Calculated properties

| Crystal | Symmetry | System | Theory | Remark | Result |
|---|---|---|---|---|---|
| CrMnSb2O8 | Cmmm | (100) surface, 9.6 Å film | r2SCAN meta-GGA | not the ground state | average nearest-neighbor distance ⟨d_NN⟩ 1.947 angstrom; separation of the film's two opposite outermost atomic planes 8.684 angstrom; closest atom–atom distance 1.827 angstrom |
| ordered Mg0.25Zn0.75O | Cc, #9 | neutral Zn monovacancy (site 2 of 3), 32 atoms per supercell | r2SCAN meta-GGA | - | average nearest-neighbor outward relaxation at the defect site 0.204 angstrom; displacement d_max of the most displaced host atom 0.224 angstrom |
| Al2Ga3Sr3 | P21/m, #11 | neutral Al monovacancy, 32-atom supercell, elemental reference states | r²SCAN+SOC | doubtful: it includes the strain energy of another functional's geometry | E_f 1.50 eV |
| NiCu2Al | I-4m2 | - | HSE06 hybrid DFT | - | near-Fermi-level density of states (DOS, window half-width ≈ 0.4 eV) 0.307 states/eV per atom |
| ordered Bi2S0.5Se2.5 | Cm, #8 | - | PBEsol+D3(BJ) | doubtful: it includes the strain energy of another functional's geometry | formation energy per atom -0.40 eV atom⁻¹ |
| Al2AuMg8 | Immm, #71 | - | MACE-MPA-0 (machine-learned potential) | - | cell volume per atom 20.9 Å³ per atom |
| HfTe3 | P21/m, #11 | substitutional Ta impurity at the Hf site, substituted fraction x = 1/8 | r²SCAN+rVV10 | - | substitutional energy 1.53 eV |
| Ti4NbRu5 | P4/mmm | (110) surface, 6.5 Å film | BLYP | - | E_vac − E_F 3.84 eV |